{"formula": "GdPtAl", "sg": "Pnma, No. 62", "xc": "DFT (r2SCAN)", "states at the Fermi level per eV per atom of its element (Gd 5d)": 0.56, "states at the Fermi level per eV per atom of its element (Gd 4f)": 0.036, "states at the Fermi level per eV per atom of its element (Pt 5d)": 0.14, "states at the Fermi level per eV per atom of its element (Al 3p)": 0.44}
{"formula": "BaPt2Ga2", "sg": "Fddd", "xc": "DFT (r2SCAN)", "states at the Fermi level per eV per atom of its element (Ba 5d)": 0.27, "states at the Fermi level per eV per atom of its element (Pt 5d)": 0.13, "states at the Fermi level per eV per atom of its element (Ga 4s)": 0.039, "states at the Fermi level per eV per atom of its element (Ga 4p)": 0.29}
{"formula": "Mn₃OF₅", "sg": "P1̄, No. 2", "xc": "r²SCAN+U", "states at the Fermi level per eV per atom of its element (Mn 3d)": 0.24, "states at the Fermi level per eV per atom of its element (O 2p)": 0.39, "states at the Fermi level per eV per atom of its element (F 2p)": 0.042}
{"formula": "Pr₃CoGe₂", "sg": "Pnma, No. 62", "xc": "DFT (r2SCAN)", "states at the Fermi level per eV per atom of its element (Pr 5d)": 0.50, "states at the Fermi level per eV per atom of its element (Co 3d)": 0.68, "states at the Fermi level per eV per atom of its element (Ge 4s)": 0.008, "states at the Fermi level per eV per atom of its element (Ge 4p)": 0.23}
{"formula": "Ba₇PdBi₂O₂", "sg": "I4/mmm, No. 139", "xc": "r²SCAN+rVV10", "states at the Fermi level per eV per atom of its element (Ba 5d)": 0.49, "states at the Fermi level per eV per atom of its element (Pd 4d)": 0.098, "states at the Fermi level per eV per atom of its element (Bi 6s)": 0.012, "states at the Fermi level per eV per atom of its element (Bi 6p)": 0.15, "states at the Fermi level per eV per atom of its element (O 2p)": 0.013}
{"formula": "Pu₄Cl₅F₄", "sg": "I4/m, No. 87", "xc": "r²SCAN+U", "states at the Fermi level per eV per atom of its element (Pu 6d)": 0.095, "states at the Fermi level per eV per atom of its element (Pu 5f)": 2.61, "states at the Fermi level per eV per atom of its element (Cl 3p)": 0.026, "states at the Fermi level per eV per atom of its element (F 2p)": 0.025}
{"formula": "La₃SbN", "sg": "P4/mbm, No. 127", "xc": "r²SCAN+rVV10", "states at the Fermi level per eV per atom of its element (La 5d)": 0.85, "states at the Fermi level per eV per atom of its element (La 4f)": 0.13, "states at the Fermi level per eV per atom of its element (Sb 5s)": 0.010, "states at the Fermi level per eV per atom of its element (Sb 5p)": 0.13, "states at the Fermi level per eV per atom of its element (N 2p)": 0.068}
{"formula": "FrYbMnSe3", "sg": "Cmcm", "xc": "r²SCAN+rVV10", "states at the Fermi level per eV per atom of its element (Yb 5d)": 0.033, "states at the Fermi level per eV per atom of its element (Yb 4f)": 2.21, "states at the Fermi level per eV per atom of its element (Mn 3d)": 0.19, "states at the Fermi level per eV per atom of its element (Se 4p)": 0.30}
{"formula": "LiPtBi₂", "sg": "P3̄m1, No. 164", "xc": "DFT (r2SCAN)", "states at the Fermi level per eV per atom of its element (Pt 5d)": 0.13, "states at the Fermi level per eV per atom of its element (Bi 6s)": 0.018, "states at the Fermi level per eV per atom of its element (Bi 6p)": 0.44}
{"formula": "La6Ge2TeSe3", "sg": "C2/m", "xc": "r²SCAN+rVV10", "states at the Fermi level per eV per atom of its element (Se 4p)": 0.046}
{"formula": "TiRh₅As", "sg": "P4/mmm, No. 123", "xc": "DFT (r2SCAN)", "states at the Fermi level per eV per atom of its element (Ti 3d)": 0.33, "states at the Fermi level per eV per atom of its element (Rh 4d)": 0.60, "states at the Fermi level per eV per atom of its element (As 4s)": 0.053, "states at the Fermi level per eV per atom of its element (As 4p)": 0.16}
{"formula": "Y₅Ni₂", "sg": "C2/c, No. 15", "xc": "DFT (r2SCAN)", "states at the Fermi level per eV per atom of its element (Y 4d)": 1.14, "states at the Fermi level per eV per atom of its element (Ni 3d)": 0.35}
{"formula": "Y₂CuSb", "sg": "Amm2, No. 38", "xc": "DFT (r2SCAN)", "states at the Fermi level per eV per atom of its element (Y 4d)": 0.72, "states at the Fermi level per eV per atom of its element (Cu 3d)": 0.090, "states at the Fermi level per eV per atom of its element (Sb 5s)": 0.005, "states at the Fermi level per eV per atom of its element (Sb 5p)": 0.073}
{"formula": "YScAs2", "sg": "P4/mmm", "xc": "DFT (r2SCAN)", "states at the Fermi level per eV per atom of its element (Y 4d)": 0.091, "states at the Fermi level per eV per atom of its element (Sc 3d)": 0.11, "states at the Fermi level per eV per atom of its element (As 4s)": 0.00, "states at the Fermi level per eV per atom of its element (As 4p)": 0.066}
{"formula": "PdZn", "sg": "C2/m, No. 12", "xc": "DFT (r2SCAN)", "states at the Fermi level per eV per atom of its element (Pd 4d)": 0.15, "states at the Fermi level per eV per atom of its element (Zn 3d)": 0.007}
{"formula": "MgZn₁₃", "sg": "Fm3̄c, No. 226", "xc": "DFT (r2SCAN)", "states at the Fermi level per eV per atom of its element (Zn 3d)": 0.003}